Simulation summary

alpha-silicon nitride (P31c, no. 159), Ta-on-Si substitution, Wyckoff position 6c, coordinated by 4 N at an average distance of 1.74 Å by DFT (r2SCAN) => shortest Ta–N bond length, q = -3 2.01 Å, Ta off-site displacement, q = -3 0.38 Å, shortest Ta–N bond length, q = -4 1.98 Å, Ta off-site displacement, q = -4 0.69 Å
h-boron nitride (P63/mmc, no. 194), Ta at an interstitial site by r²SCAN+rVV10 => shortest Ta–N bond length, q = +2 2.34 Å, shortest Ta–B bond length, q = +1 2.33 Å, shortest Ta–B bond length, q = 0 2.32 Å, shortest Ta–B bond length, q = -1 2.33 Å